Within r²SCAN+rVV10, a bilayer of MoSiGeN4 (N-Ge-N-Mo-N-Si-N from the bottom) on MoSi2N4 with its upper layer shifted 5/12 of the cell's long diagonal from AbBcBbA AbBcBbA stacking (sites lettered from the bottom, anions in capitals, strained to a common lattice, AbBcBbA BcCaCcB is at 1/3) (remark: not checked against measurements) is found to have a ΔE w.r.t. AbBcBbA BcCaCcB stacking of 8.31 meV per unit cell, a spacing of the atomic planes bounding the van der Waals gap of 2.957 Å and an electrostatic potential jump from the vacuum below to the vacuum above of 663.2 mV.